Formula	System	Method	Remark	Result
O vacancy decorated with NH near the interface of amorphous HfO2 on amorphous In3GaZn2O8	0.5 Å into the a-In3GaZn2O8 from interface 1	HISS	one site in one model; a metastable level in HSE06; the passivant doesn't stay bonded at the defect; includes a wider rearrangement of the stack; the same calculation in HSE06 missed its lab check	ε(+4/+3) − E_VBM, a-In3GaZn2O8 1.65 eV; ε(+3/+2) − E_VBM, a-In3GaZn2O8 1.73 eV; ε(+2/+1) − E_VBM, a-In3GaZn2O8 1.58 eV
defect complex of an oxygen vacancy and an added hydrogen atom near the a-Al2O3/a-In3GaZn2O8 heterointerface	0.4 Å into the a-Al2O3 from interface 1	HSE06	one site in one model; one charge is only metastable; the passivant doesn't stay bonded at the defect; includes a wider rearrangement of the stack; its depth differs with its charge; this method missed its lab check	ε(+3/+1) − E_VBM, a-In3GaZn2O8 3.17 eV